triclinic C₁₃H₈Br₂INO [P1̄, triclinic]; r2SCAN+rVV10; electrons per atom (filled shells, N 2p) 3.5; band centre from the valence band top (filled shells, N 2p) -4.33 eV; electrons per atom (filled shells, I 5p) 4.9; band centre from the valence band top (filled shells, I 5p) -1.72 eV; electrons per atom (filled shells, Br 4p) 5.0; band centre from the valence band top (filled shells, Br 4p) -2.78 eV